DFT results

## a shorted capacitor of polar (Pca21) Hf0.5Zr0.5O2 (001) between Mo(110) electrodes, 8 cation planes thick, ordered alloy, bcc Mo strained to fit the film, abrupt single-domain model, polarization counted from cubic fluorite, with La in place of all the outermost cations and 1/2 O removed for each outermost cation at its top interface, polarized toward the top interface
RPBE on r2SCAN+rVV10 geometries results
remark: not checked against measurements
shift of the top interface's electron barrier from the stoichiometric interface's: 0.03 eV